We ran hybrid DFT (HSE06) on ullmannite-type NiSbSe and found that its calculated band gap is 0.00 eV.